Calculated properties

amorphous InGaZnO4, Zn atom (bonded to 4 O; 3.61 Å from the defect) at an O vacancy holding two H (charge 0; as two H on metals; the missing O was bonded to 2 Ga and 1 Zn; nearest metals Ga at 1.9 Å, Zn at 2.1 Å, Ga at 2.5 Å, Ga at 3.1 Å and Zn at 3.4 Å) by HSE06 on r²SCAN geometries (remark: such values missed their lab check; a learned potential made the glass) -> quadrupole coupling C_Q of ⁶⁷Zn 31.9 MHz